[r2SCAN+rVV10] a-Ga2O3, reaction Ga-O + H2 → Ga-H + H-O of one molecule with one Ga-O bond, at one 1.78 Å bond picked for a low transition state and for a low product, with the attacked Ga bonded to 4 O, and the leaving O to 2 Ga at an angle of 140° to the bond, with the molecule beside it, before it reacts (remark: a learned potential made the glass): distance between the attacked Ga and the leaving O = 1.79 Å, Ga–H attack distance (target atom to the attacking atom of the molecule) = 2.46 Å, H···H distance (attacking atom of the molecule to transferred atom) = 0.76 Å, distance between the leaving-group oxygen and the transferring hydrogen = 2.01 Å
[r2SCAN+rVV10] amorphous InGaZnO4, reaction Ga-O + CH3OH → Ga-OCH3 + H-O of one molecule with one Ga-O bond, at one 2.01 Å bond picked as typical, with the attacked Ga bonded to 5 O, and the leaving O to 2 Ga and 2 Zn at angles of 89°, 106° and 126° to the bond, in the product (remark: a learned potential made the glass; other bonds change too; the molecule falls apart with no barrier): distance between the attacked Ga and the leaving O = 3.23 Å, distance of the molecule's oxygen atom from the attacked gallium atom = 1.88 Å, d(O_molecule–H_transferred) = 1.36 Å, distance between the leaving-group oxygen and the transferring hydrogen = 1.04 Å